Simulation summary

r²SCAN run on Ba3Sr2Al5Sn (P-6m2) (remark: doubtful) finished: density of states within about 0.4 eV of the Fermi level = 0.381 states/eV per atom
HISS run on YMnCrSi2 (I-4m2), neutral Y-on-Cr antisite, 25-atom cell finished: density of states within about 0.4 eV of the Fermi level = 0.262 states/eV per atom, spin polarisation near the Fermi level = 12.69 %, net spin moment of the cell = 5.414 μB, largest spin moment on one atom = 4.057 μB
HSE06 run on Ba₃CaNi (R3̄m), aluminum substituting for nickel, 1 in 7 finished: density of states within about 0.4 eV of the Fermi level = 0.835 states/eV per atom
HSE03 run on RuFeIr₄ (Pmmm) finished: density of states within about 0.4 eV of the Fermi level = 0.768 states/eV per atom, spin polarisation near the Fermi level = -4.86 %, largest spin moment on one atom = 3.466 μB
mBEEF run on EuIr₂ (Fd3̄m) finished: density of states within about 0.4 eV of the Fermi level = 2.219 states/eV per atom, spin polarisation near the Fermi level = 72.39 %, largest spin moment on one atom = 6.579 μB
LDA run on Y2CuNi3Ge4 (P-4m2), neutral Ge vacancy (site 2 of 3), 30-atom cell finished: density of states within about 0.4 eV of the Fermi level = 0.530 states/eV per atom
r²SCAN run on Na₃AuIn₂ (Fd3̄m), neutral antisite gold on the sodium sublattice, 24-atom cell finished: density of states within about 0.4 eV of the Fermi level = 0.310 states/eV per atom
PBEsol run on Ti₃HfCN₃ (Amm2), neutral carbon vacancy defect, 32-atom cell finished: density of states within about 0.4 eV of the Fermi level = 0.376 states/eV per atom
PBEsol run on RhAuSn₂ (P3̄m1), iron substituting for rhodium, 1 in 9 finished: density of states within about 0.4 eV of the Fermi level = 0.488 states/eV per atom, spin polarisation near the Fermi level = -5.75 %, largest spin moment on one atom = 1.489 μB
HISS run on TaRuB (Pmma) (remark: doubtful: the cell's symmetry or starting geometry may have kept it from a lower structure) finished: density of states within about 0.4 eV of the Fermi level = 0.331 states/eV per atom
HSE06 run on Ge3C4 (Cm), Ga substituting for Ge (site 4 of 6), 1 in 18 finished: density of states within about 0.4 eV of the Fermi level = 0.128 states/eV per atom
HISS run on Pd₁₂In₃Sb (P4/mmm) finished: density of states within about 0.4 eV of the Fermi level = 0.322 states/eV per atom